Simulation summary

HSE06 at r2SCAN's lattice run on 4H-carborundum, (C_Si + C_i) complex, 4H polytype, charge +2, Cs symmetry, local vibrational mode: the highest of 5, shared by the defect's C and C finished: harmonic vibrational frequency = 1449 cm-1
r2SCAN+rVV10 run on β-Si3N4(0001) with 6.0 NH2/nm² and 6.0 NH/nm², gain peak (mostly the bend of NH bonded to two Si; the lower in wavenumber of 2 such) in the infrared difference spectrum (after less before, reacting groups only, field normal to the surface, 20 cm-1 line width) of the step N-H* + SiMe2(NMe2)2 → N-SiMe(NMe2)2* + CH4, cell area 1.5 nm² (remark: such values missed their lab check in r2SCAN+rVV10; the product may have lower forms) finished: harmonic frequency = 1196 cm-1
rev-vdW-DF2 run on otherwise hydrogen-terminated Si(110) surface, band of the antisymmetric deformation of SiH3 bonded to Si (2 modes per cell) at the reacting site after the step Si2H6(g) → Si2H5* + H* (at two bonded surface atoms (bare Ge and bare Ge)), cell area 1.3 nm² (remark: the product may have lower forms) finished: mean harmonic wavenumber weighted by IR intensity = 911 cm-1
PBEsol run on hydroxylated (0001) surface of α-Al2O3 at a bridging OH coverage of 15.3 nm⁻², band of the bend of CH bonded to two C and Hf (mixed with the C-C stretch of CH bonded to two C; the 3rd highest in wavenumber of 8 such; one mode per cell) at the reacting site after the step O-H* + Hf(MeCp)2Me(OMe) → O-Hf(MeCp)2(OMe)* + CH4, cell area 1.4 nm² (remark: such values missed their lab check in r2SCAN+rVV10; the product may have lower forms) finished: harmonic frequency = 1195 cm-1
rev-vdW-DF2 run on α-cristobalite SiO2(101) with 4.9 NH2 per nm², band of the C-H stretch of CH3 bonded to N (mixed with the antisymmetric C-H stretch of CH3 bonded to C; the higher in wavenumber of 2 such; 2 modes per cell) at the reacting site after the step N-H* + Hf(NEtMe)4 → N-Hf(NEtMe)3* + HNEtMe, 1.6 nm² cell (remark: such values missed their lab check in r2SCAN+rVV10; one of several forms of this termination; the product may have lower forms) finished: mean harmonic wavenumber weighted by IR intensity = 3009 cm-1
PBEsol run on otherwise hydrogen-terminated Ge(110) surface, band of the umbrella of GeH3 bonded to Ge (one mode per cell) at the reacting site before the step GeH3* → GeH* + H2(g) (at two bonded surface atoms (Ge-GeH3 and Ge-H)), cell area 1.4 nm² finished: harmonic frequency = 731 cm-1
r²SCAN run on bixbyite In2O3 [Ia-3], N on O's site next to a vacancy of In, charge +2, C1 symmetry, local vibrational mode: the highest of 3 found about its light atoms (remark: its lab check passed, but had no case like this; the defect has a further local mode, which wasn't calculated) finished: harmonic vibrational frequency = 1325 cm-1, harmonic vibrational frequency with the defect's ¹⁴N replaced by ¹⁵N = 1303 cm-1, harmonic frequency ω with an O atom 1.25 Å away from the defect's N labeled as ¹⁸O instead of ¹⁶O = 1300 cm-1
ωB97X-D3(BJ) run on gaseous RuF3⁺, triplet, cation of: ruthenium trifluoride (remark: a ground state's spin is unsure) finished: harmonic vibrational wavenumber (mode 2 of 6, in increasing order) = 137 cm-1, harmonic vibrational wavenumber (mode 3 of 6, in increasing order) = 195 cm-1, harmonic vibrational wavenumber (mode 4 of 6, in increasing order) = 785 cm-1, harmonic vibrational wavenumber (mode 5 of 6, in increasing order) = 791 cm-1, harmonic vibrational wavenumber (mode 6 of 6, in increasing order) = 801 cm-1
r²SCAN run on aluminium nitride, (H_i + N_i) complex, charge -2, Cs symmetry, local vibrational mode: the 2nd highest of 4 finished: harmonic vibrational frequency = 1381 cm-1, harmonic wavenumber for a supercell of 72 lattice sites with single-k-point sampling = 1388 cm-1
r²SCAN run on gallium mononitride, (Al_Ga + F_i) complex, charge +1, Cs symmetry, local vibrational mode: the 5th highest of 7, in a phonon gap (remark: its lab check passed, but had no case like this) finished: harmonic vibrational frequency = 457 cm-1
HSE06 at r2SCAN's lattice run on monoclinic hafnium(IV) oxide, (Ti_Hf + N_i) complex, charge +3, C1 symmetry, local vibrational mode: the highest of 2 (remark: its lab check passed, but had no case like this; the structure may be metastable in r2SCAN) finished: harmonic vibrational frequency (96-site supercell) = 1061 cm-1
ωB97X-D3(BJ) run on gaseous PtCl3, name: platinum trichloride finished: harmonic vibrational wavenumber (mode 1 of 6, in increasing order) = 30 cm-1, harmonic vibrational wavenumber (mode 2 of 6, in increasing order) = 118 cm-1, harmonic vibrational wavenumber (mode 3 of 6, in increasing order) = 147 cm-1, harmonic vibrational wavenumber (mode 4 of 6, in increasing order) = 413 cm-1, harmonic vibrational wavenumber (mode 5 of 6, in increasing order) = 424 cm-1, harmonic vibrational wavenumber (mode 6 of 6, in increasing order) = 425 cm-1